| crystal | system | method | remark | energy of adsorption before reaction, with negative values for bound states [eV] | E_rxn (separated products vs. separated reactants) [eV] | reaction energy to the adsorbed product state, referenced to the separated reactants, before desorption [eV] | desorption energy of the gas-phase product [eV] |
|---|---|---|---|---|---|---|---|
| Si(111):H | reaction PH3(g) + H* → PH2* + H2(g) (exchange with a surface group; the two bonds swap partners) at a surface Si atom, in-plane supercell area 1.15 nm² | RPBE//r2SCAN+rVV10 | not checked against measurements | 0.11 | -0.04 | -0.03 | -0.01 |